Compound  Space group  System  Theory  Remark  Result
Ti2SiAs3  P-4m2, tetragonal  -  rSCAN  -  electronic density of states near the Fermi level (within about 0.4 eV) 0.316 states/eV per atom
TiZrSe4  P2/m, monoclinic  Bi dopant on a Zr site (Bi_Zr), substitution level 1/4  MS-B86bl  -  electronic density of states near the Fermi level (within about 0.4 eV) 0.278 states/eV per atom
Ba4Pd2Au  R-3m  -  MS-PBEl  -  electronic density of states near the Fermi level (within about 0.4 eV) 0.592 states/eV per atom
Sn2Co2Cu  Pmma, orthorhombic  Al dopant on a Sn site (Al_Sn) (6-fold site), with 25% aluminum  TM  -  electronic density of states near the Fermi level (within about 0.4 eV) 0.681 states/eV per atom; DOS spin polarization near EF -10.61 %; total magnetization of the cell 1.521 μB; maximum local spin moment 0.558 μB
CuHfSc  I4mm, tetragonal  neutral vacant Cu site (Va_Cu), 27-atom supercell  HSE  -  electronic density of states near the Fermi level (within about 0.4 eV) 0.875 states/eV per atom
Pb2FeLiO6  R3, rhombohedral  -  SCAN  doubtful: the run may have ended in a false, metastable or unconverged electronic or spin state  electronic density of states near the Fermi level (within about 0.4 eV) 0.204 states/eV per atom; DOS spin polarization near EF -70.50 %; maximum local spin moment 1.232 μB
GaCa5Ge2  I4/mcm, tetragonal  neutral Ge-on-Ga antisite defect (Ge_Ga), 32-atom supercell  r²SCAN  doubtful: the average over energy may be far from the value at the Fermi level itself, and can even change the other way  electronic density of states near the Fermi level (within about 0.4 eV) 0.542 states/eV per atom
Sc5SiS4  I4/m, tetragonal  -  GGA-PBEsol  -  electronic density of states near the Fermi level (within about 0.4 eV) 0.410 states/eV per atom